Computed values

bare, unpassivated (0001) surface of the α polymorph of Al₂O₃, surface Al atom (bonded to 3 O, and to S of the adsorbate; 0.6 Å above the adsorbate-free surface's top heavy atom) beside reacted H2S (split into SH (on Al) and H (on O)), θ = 0.73 nm⁻² by PBEsol ΔSCF on r2SCAN+rVV10 geometries (remark: its lab check passed, but had no case like this; its calibration, in a metal, may not carry over; other products may be lower) -> Al 2p3/2 BE (vs. E_vac of the adsorbate-free surface, one-point calibration to experiment) 78.28 eV